- rhombohedral In4AlP4Sb (#160): mBEEF (remark: doubtful: the cell isn't fully relaxed) cell volume per atom 26 Å3/atom
- tetragonal Nb5CrMn4 (#123), under biaxial strain of -3% in the (001) plane: PET-OMat-S (machine-learned potential) cell volume per atom 14 Å3/atom